Simulation summary

At the LDA level, the (10-10) facet of HfFeGe [P-62m] (slab thickness = 5.6 Å) shows a work function of 4.10 eV.